First-principles data

| formula | symmetry | system | functional | result |
|---|---|---|---|---|
| GaLiSTe | I212121, orthorhombic | - | r2SCAN-L | volume 24.2 Å³ per atom |
| RbAu3S2 | P-3m1 | on the lattice of CsAu3S2 | DFT (PBEsol) | calculated band gap 1.66 eV |
| PdS4Sn | C2/m, monoclinic | - | PBEsol+DMFT | largest lasting moment of a d shell in the paramagnet 0.026 μB; largest instantaneous moment of a d shell 0.993 μB |
| AsAu2Ba4P | P2/m, monoclinic | - | HISS | calculated band gap 1.20 eV |